First-principles data

Within r2SCAN, the Ni_Al substitutional defect at the Al3Sc(111)/Ti(0001) coincidence-lattice interface (ground-state site, 1 solute atom / 0.87 nm², 1:4 surface-cell match, in-plane rotation 0°, strain in Ti -1.6% and -1.6%) (remark: an idealized interface, with no sites tried inside the Ti) is found to have a shortest Ni-Al distance from the solute of 2.75 angstrom, a shortest Ni-Sc distance from the solute of 2.79 angstrom and a nickel solute atomic volume from Voronoi analysis of 16.0 Å^3.